First-principles data

Task: estimate the r2SCAN+rVV10 on rescaled rev-vdW-DF2 geometries result for subsurface interstitial C under the Ni-terminated δ-Ni2Si(100) surface (axes b < a < c, 1.9 C atoms/nm², most stable site up to 2.15 Å deep) (remark: the same calculation in rev-vdW-DF2 missed its lab check on pure metals).
Answer: energy referenced to carbon adsorbed on the surface 0.45 eV